Calculated properties

With B2GP-PLYP-D3(BJ)//ωB97X-D3(BJ), we obtain for the electron-induced dipolar dissociation of gaseous MnI(CO) into I⁻ and Mn(CO)⁺ (remark: not checked against measurements; spin-contaminated) a 0 K thermochemical threshold energy of 6.41 eV.

With BEEF-vdW on rescaled rev-vdW-DF2 geometries, we obtain for Zn substituting for one Rh atom 2.2 Å beneath the stepped Rh(211) surface (remark: the same calculation in rev-vdW-DF2 missed its lab check on pure metals) a formation energy of substitutional Zn on the Rh site (referenced to the elemental solids) of -0.76 eV and a segregation energy ΔE<sub>seg</sub> referenced to a like site 4.5 Å beneath the surface (negative values favour this site) of -0.35 eV.